Simulation summary

germanium nitride in P2_1/c, #14 was studied in r2SCAN, where its calculated band gap equals 2.30 eV.
Within r2SCAN, VCrCo2Si2 in P2_1/m, #11 is found to have a calculated band gap of 0.00 eV.
Within HSE06, CaCuO2 in P4/mmm, #123 is found to have a calculated band gap of 2.36 eV. Experimentally, it has a band gap of 1.5 eV.
Within HSE06, GaRuO4 in P-42_1m, #113 is found to have a calculated band gap of 1.43 eV.